DFT results

When YScAl₂N₄ (#25) (ε_[100] = -1.5%, uniaxial) is calculated with PBEsol, the longest center-to-vertex distance in the N coordination polyhedron is 2.326 Å and the ⟨ε_⊥⟩ is 0.298 %. When GeSi₅N₈ (#6) (ε_biax = -1.6% in the (010) plane) is calculated with LDA, the longest center-to-vertex distance in the N coordination polyhedron is 1.807 Å and the lattice strain perpendicular to the (010) planes is 0.768 %. We ran PBEsol on YScGaN3 (Cm) (+1.5% biaxial strain in the (001) plane) and found that its longest center-to-vertex distance in the N coordination polyhedron is 2.444 Å and its lattice strain perpendicular to the (001) planes is -1.146 %. We ran LDA on Y₆ScInN₈ (#12) (ε_[001] = -1.2%, uniaxial) and found that its longest center-to-vertex distance in the N coordination polyhedron is 2.413 Å and its ⟨ε_⊥⟩ is 0.286 %. When Ta3Mo2CrN6 (C2/m) (-0.75% biaxial strain in the (001) plane) is calculated with PBE, the longest center-to-vertex distance in the N coordination polyhedron is 2.264 Å and the lattice strain perpendicular to the (001) planes is 0.374 %. When GaB₃N₂P₂ (#44) (ε_biax = -0.8% in the (010) plane) is calculated with PBE+D3(BJ), the longest center-to-vertex distance in the N coordination polyhedron is 1.636 Å and the lattice strain perpendicular to the (010) planes is 1.115 %. We ran PBE on Ga₆N₅P (#8) (ε_biax = +3% in the (001) plane) and found that its longest center-to-vertex distance in the N coordination polyhedron is 2.091 Å and its lattice strain perpendicular to the (001) planes is -2.087 %. We ran PBE on Ta₂W₂C₃N (#42) (ε_biax = -4.5% in the (001) plane) and found that its longest center-to-vertex distance in the N coordination polyhedron is 2.208 Å and its lattice strain perpendicular to the (001) planes is 2.974 %. We ran PBEsol on In₄GaAlN₆ (#8) (ε_[001] = -1%, uniaxial) and found that its longest center-to-vertex distance in the N coordination polyhedron is 2.169 Å and its ⟨ε_⊥⟩ is 0.333 %. When TaNbN₂ (#12) (ε_[100] = -1.6%, uniaxial) is calculated with r2SCAN, the longest center-to-vertex distance in the N coordination polyhedron is 2.361 Å and the ⟨ε_⊥⟩ is 0.549 %. When Sn₃Si₃N₈ (#6) (ε_biax = +1.2% in the (010) plane) is calculated with r2SCAN, the longest center-to-vertex distance in the N coordination polyhedron is 2.019 Å. We ran PBEsol on Ge₃Si₃N₈ (#5) (ε_biax = -1% in the (010) plane) and found that its longest center-to-vertex distance in the N coordination polyhedron is 1.859 Å and its lattice strain perpendicular to the (010) planes is 1.128 %. When AlBN₂ (#38) (at 1 gigapascals) is calculated with rev-vdW-DF2, the longest center-to-vertex distance in the N coordination polyhedron is 1.704 Å and the ΔV/V_0 is -2.396 %. When Ta₂W₂MoN₅ (#5) (at 8 gigapascals) is calculated with PBEsol, the longest center-to-vertex distance in the N coordination polyhedron is 2.203 Å and the ΔV/V_0 is -1.988 %. When AlB3N3P (Cm) (+1% biaxial strain in the (001) plane) is calculated with PBEsol, the longest center-to-vertex distance in the N coordination polyhedron is 1.594 Å and the lattice strain perpendicular to the (001) planes is -0.424 %. When Sn₂GeSi₃N₈ (#5) (ε_biax = +0.8% in the (001) plane) is calculated with PBE, the longest center-to-vertex distance in the N coordination polyhedron is 2.055 Å and the lattice strain perpendicular to the (001) planes is -0.502 %. We ran PBE on ZrTi₅N₆ (#12) (ε_[100] = +1.2%, uniaxial) and found that its longest center-to-vertex distance in the N coordination polyhedron is 2.233 Å and its ⟨ε_⊥⟩ is -0.300 %. When gamma-P₃N₅ (ε_[001] = -2.4%, uniaxial) is calculated with PBEsol, the longest center-to-vertex distance in the N coordination polyhedron is 1.747 Å and the ⟨ε_⊥⟩ is 0.188 %. We ran PBEsol on Zr₃Ti₄N₇ (#12) (ε_[001] = -1.6%, uniaxial) and found that its longest center-to-vertex distance in the N coordination polyhedron is 2.257 Å and its ⟨ε_⊥⟩ is 0.362 %. When HfTaNb₂N₄ (#10) (at 5 gigapascals) is calculated with LDA, the longest center-to-vertex distance in the N coordination polyhedron is 2.206 Å and the ΔV/V_0 is -1.408 %. We ran r2SCAN on Hf₃Nb₄C₃N₄ (#8) (ε_[010] = -1%, uniaxial) and found that its longest center-to-vertex distance in the N coordination polyhedron is 2.347 Å and its ⟨ε_⊥⟩ is 0.232 %. When GaAl₃N₄ (#6) (ε_[100] = +1.2%, uniaxial) is calculated with PBEsol, the longest center-to-vertex distance in the N coordination polyhedron is 1.957 Å and the ⟨ε_⊥⟩ is -0.296 %. When HfZrN₂ (#12) (ε_[100] = +3%, uniaxial) is calculated with PBE, the longest center-to-vertex distance in the N coordination polyhedron is 2.331 Å and the ⟨ε_⊥⟩ is -0.832 %. We ran PBE on Ti₄CN₃ (#65) (ε_[001] = +3.6%, uniaxial) and found that its longest center-to-vertex distance in the N coordination polyhedron is 2.176 Å and its ⟨ε_⊥⟩ is -0.748 %.